compound & space group & case & theory & remark & result \\
\hline
interstitial hydrogen near the interface of SiO2 on (001) Si under a biaxial compression of 1.5% & - & 1.4 Å into the amorphous SiO2 from interface 1, bonded to 1 Si at charge +1, bonded to 1 O at charge -1 & HISS & one site in one model; one charge is only metastable; its rebonding leaves an atom further out short of a bond; the H stays a proton, with its electrons on the stack's own atoms; the same calculation in HSE06 missed its lab check & transition level above valence band of Si (+1/0) 1.73 eV; transition level above valence band of Si (+1/-1) 1.58 eV; transition level above valence band of Si (0/-1) 1.44 eV \\
(La, V)-codoped t-Hf0.5Zr0.5O2 (P42/nmc) with dopants on 9.38% and 9.38% of cation sites, respectively & - & stress-free, one quasi-random Hf13Zr13La3V3O64 cell & r²SCAN+rVV10 & not checked against measurements; the tetragonal cell is distorted, and is tetragonal only on average & Hill bulk modulus 179 GPa; Hill shear modulus 49 GPa \\
tetragonal HfO2 in P42/nmc with La at 6.25% of the cation sites, compensating O vacancies at 1.56% and non-compensating O vacancies at 1.56% of the O sites & - & stress-free, one quasi-random Hf30La2O62 cell & HSE06 on r²SCAN+rVV10 geometries & not checked against measurements; the tetragonal cell is distorted, and is tetragonal only on average & computed band gap (counting any defect levels) 2.40 eV \\
cubic yttrium oxide & - & complex formed by a fluorine atom occupying an oxygen lattice site and an aluminum atom occupying an yttrium lattice site, in its lowest form at each charge & DD-r²SCAN & not checked against measurements & transition level above valence band (+1/0) 5.74 eV; pressure coefficient of the transition level's height above the valence band (+1/0) 16 meV/GPa; pressure coefficient of the transition level's depth below the conduction band (+1/0) 13 meV/GPa \\
iridium oxide & P4_2/mnm & vacancy-assisted antimony migration, on Ir's site, paired with a vacancy of Ir, rich limits set by the pure elements or spontaneous vacancies, ignoring other compounds & r2SCAN & this method missed its lab check; a structure wasn't relaxed in its final electronic state; diffusion in real samples may be far faster & activation energy of diffusion with equilibrium vacancies (Ir-rich) 8.61 eV; activation energy of diffusion with equilibrium vacancies (O-rich) 5.75 eV \\
O-vacancy defect in a-In-Ga-Zn-O of metal composition In:Ga:Zn = 2:1:1 (atomic) & - & 171-atom sample no. 4 & HISS & a learned potential made the glass; not checked against measurements; corrected for the glass's own relaxation & transition level below conduction band (+2/0, between each charge's most stable site) -0.06 eV \\
interstitial H in amorphous In-W oxide (In:W = 5:1) & - & 165-atom sample no. 3, Fermi level at the conduction band minimum, against ½H2 & r2SCAN & a learned potential made the glass; not checked against measurements & formation energy at the most stable site (charge +1) -0.95 eV; formation energy at the most stable site (charge -1, counting only the hydride at -1) 0.51 eV; formation energy at the most stable site (charge -1, as a hydroxyl beside two trapped electrons) -0.44 eV \\
gas-phase ligand-exchange reaction MoH3Cl + SiH4 → MoH4 + SiH3Cl & - & - & ωB97X-D3(BJ) & - & activation entropy at 298 K and 1 bar (from separated reactants, triplet path) -133.1 J/(mol K); zero-point contribution to the activation enthalpy (from separated reactants, triplet path) 6.9 kJ/mol \\